First-principles data

GeV3C3Sn (space group Amm2) / PET-MAD-S 1.6 (machine-learned potential) / average volume per atom 14.8 Å3/atom